Computed values

CdScF$_{5}$ (C2/c, no. 15); r²SCAN+SOC; spin splitting of the valence band: 0.00 meV; valence-band spin-splitting coefficient α: 0.00 eV Å; conduction-band spin splitting: 0.00 meV; coefficient α of the linear-in-k spin splitting in the conduction band: 0.00 eV Å
MnPt$_{3}$Sb$_{8}$ (R-3, no. 148); r2SCAN meta-GGA; size of the spin moment per manganese atom with spin-orbit interaction included: 3.51 Bohr magnetons
CoTi(PO$_{4}$)$_{2}$ (P1, no. 1); r²SCAN+U shifted to the HSE06 gap; calculated onset energy in excess of the band gap E$_{g}$: 0.21 eV; direct optical absorption onset E$_{onset}$ at 10 μm⁻¹: 4.18 eV; direct optical absorption coefficient α at λ = 589 nm: 0.00 per μm; limiting efficiency of a 0.5-micrometre-thick solar cell based on the direct absorption spectrum: 7.1 %
Mg2TiPd8 (C2/m); r2SCAN meta-GGA; magnesium electric field gradient (V$_{zz}$): -0.44 ×10²¹ V/m²; η$_{Q}$(Mg): 0.52; Mg quadrupolar coupling constant C$_{Q}$ (absolute value): 2.13 MHz; highest-frequency Mg NQR line: 0.610 MHz; titanium electric field gradient (V$_{zz}$): 0.95 ×10²¹ V/m²; η$_{Q}$(Ti): 0.20
LiCuPdCl6 (P42nm); r²SCAN shifted to the HSE06 gap; long-wavelength refractive index: 2.63; high-frequency dielectric constant ε$_{∞}$: 6.94; real part of the complex refractive index at 589 nm: 2.38; static electronic birefringence: 0.212; optical anisotropy Δn (589 nm): 1.080; direct optical absorption onset E$_{onset}$ at 1 μm⁻¹: 1.54 eV
Zr$_{3}$NbPd$_{2}$ (P4/mmm, no. 123); r2SCAN meta-GGA; magnetisation μ$_{0M}$: 0.045 T; spin polarization at the Fermi level: 9 %
HfCoSi$_{2}$ (Immm, no. 71); r2SCAN meta-GGA; volume-normalized absorption cross section of a small nanosphere in water (400–700 nm): 12 μm²/μm³; volume-normalized absorption cross section of a small nanosphere in water (700–1350 nm): 6.3 μm²/μm³
Pb$_{4}$MnSb$_{3}$O$_{13}$ (Cm, no. 8); r²SCAN+U; size of the spin moment per manganese atom with spin-orbit interaction included: 3.41 Bohr magnetons
LiAu$_{2}$ (Cmcm, no. 63); r2SCAN meta-GGA; average Bader charge of Li: 0.88 e; average Bader charge of Au: -0.44 e
CrFeRuGe (F-43m, no. 216); r2SCAN meta-GGA; G: 126 GPa; Young's modulus: 315 GPa; Poisson coefficient: 0.25; density: 9.38 g/cm3; bulk modulus (K): 210 GPa; universal elastic anisotropy (A$_{U}$): 0.18
CaLaB$_{12}$ (Fm-3m, no. 225); r2SCAN meta-GGA; N(E$_{F}$): 0.073 per eV per atom
YFeRuSi$_{2}$ (I-4m2, no. 119); r2SCAN meta-GGA; atomic volume: 16.0 Å^3/atom
LuPdGa$_{2}$ (Cmcm, no. 63); r2SCAN meta-GGA; Lu 5d orbital occupancy per atom: 2.1; E$_{F}$-referenced center of mass of the occupied Lu 5d partial DOS: -2.81 eV; Lu 4f orbital occupancy per atom: 14; E$_{F}$-referenced center of mass of the occupied Lu 4f partial DOS: -5.08 eV; Pd 4d orbital occupancy per atom: 9.2; E$_{F}$-referenced center of mass of the occupied Pd 4d partial DOS: -3.70 eV
C$_{11}$H$_{16}$Cu$_{3}$N$_{6}$OS$_{3}$ (P-1, no. 2); HSE06 hybrid DFT; calculated minimum direct band gap: 2.22 eV
La$_{2}$MgNi$_{3}$Ge$_{4}$ (P-4m2, no. 115); r2SCAN meta-GGA; average atomic basin volume of lanthanum from Bader analysis: 21.3 Å3; average atomic basin volume of magnesium from Bader analysis: 6.0 Å3; average atomic basin volume of nickel from Bader analysis: 15.8 Å3; average atomic basin volume of germanium from Bader analysis: 21.5 Å3
AgPdSe$_{3}$ (C2/m, no. 12); r2SCAN meta-GGA; bare intraband plasma frequency ħω_p: 2.72 eV; lowest principal unscreened plasma frequency: 1.22 eV; lowest plasmon energy: 15.17 eV; −ε$_{1}$/ε$_{2}$ at 633 nm: 0.16; solar absorptance of an opaque sample: 50 %; light transmittance τ$_{v}$ of a 10 nm layer: 36 %